Computed values

Formula	System	Method	Remark	¹⁷O C_Q [MHz]
a-InGaZnO4 model prepared by cooling at 3 K/ps	O atom (bonded to 1 In and 3 Zn at 1.90 to 2.39 Å), defect-free, melt-quenched sample 1	r2SCAN with semicore states	such values missed their lab check; a learned potential made the glass; the sign means little, as η is near 1	3.39